DFT results

r2SCAN+rVV10 predicts that CsKSb [Pnma, #62] has a formation energy from the elements of -0.58 eV/atom.
DFT-r2SCAN predicts that CuB4As3S2 [I-4m2, #119] has a formation energy from the elements of -0.18 eV/atom.
r2SCANh gives In3Sn3ReSi2O9 [R3m] a formation energy from the elements of -1.76 eV/atom.
DFT-r2SCAN predicts that Mg2SeS [R-3m] has a formation energy from the elements of -1.56 eV/atom.
r2SCAN+rVV10 predicts that LiAgGa2S4 [I-4] has a formation energy from the elements of -0.91 eV/atom.
DFT-r2SCAN gives Y4C2F [Imma, #74] a formation energy from the elements of -1.20 eV/atom.
r2SCAN+rVV10 predicts that MgAl8O12(NO3)2 [P-3, #147] has a formation energy from the elements of -2.48 eV/atom.
DFT-PBEsol gives titanium tin carbide MAX phase a formation energy from the elements of -0.81 eV/atom.
r2SCAN+rVV10 predicts that MgIn2As2Se2S2 [P-3m1, #164] has a formation energy from the elements of -0.73 eV/atom.
r2SCAN+U gives Cs4NiVO6 [P-1, #2] a formation energy from the elements of -1.87 eV/atom.
HSEsol gives Hg3Ga2S2Cl4 [C2/m] a formation energy from the elements of -0.82 eV/atom.
r2SCAN+rVV10 predicts that Bi2GaAsTe6 [P3m1, #156] has a formation energy from the elements of -0.18 eV/atom.
DFT-r2SCAN gives Be8GeSi2As2Se7 [Pmm2, #25] a formation energy from the elements of -0.69 eV/atom.
DFT-HSE06 predicts that La3Au3Bi3As [R3c, #161] has a formation energy from the elements of -0.96 eV/atom.
r2SCAN+rVV10 gives B2AsP [R3m] a formation energy from the elements of -0.29 eV/atom.
DFT-r2SCAN gives half-Heusler MgAuSn a formation energy from the elements of -0.47 eV/atom.
DFT-r2SCAN gives HfGeVN4 [P4122, #91] a formation energy from the elements of -0.95 eV/atom.
DFT-r2SCAN predicts that Fe3Ni [P4/mmm, #123] has a formation energy from the elements of -0.04 eV/atom.
DFT-r2SCAN predicts that Ca7LuPd8 [Pm-3m, #221] has a formation energy from the elements of -0.71 eV/atom.
DFT-r2SCAN gives BaAu5 [P6/mmm, #191] a formation energy from the elements of -0.49 eV/atom.
DFT-r2SCAN gives trigonal zirconium tungstate a formation energy from the elements of -2.65 eV/atom.
r2SCAN+rVV10 predicts that Rb3KGa4O8 [P212121, #19] has a formation energy from the elements of -2.05 eV/atom.
DFT-r2SCAN predicts that ordered Ta0.5Nb0.5N [P-6, #174] has a formation energy from the elements of -1.35 eV/atom.
DFT-r2SCAN gives YCoAl5 [P4/mmm] a formation energy from the elements of -0.45 eV/atom.